formula & theory & remark & inter-site standard deviation of the occupied Kohn-Sham eigenvalue of H, charge -1 [eV] \\
\hline
hydrogen interstitial (H_i) in low-density amorphous InGaZnO4, density 5.53 g/cc & HSE06 (relaxed in HSE06) & a learned potential made the glass; probably too shallow; leaves out levels buried in the valence band & 0.21 \\
H interstitial in amorphous In-Ga-O (In:Ga = 2:1) & DFT (r2SCAN) & a learned potential made the glass; probably too shallow; leaves out levels buried in the valence band & 0.15 \\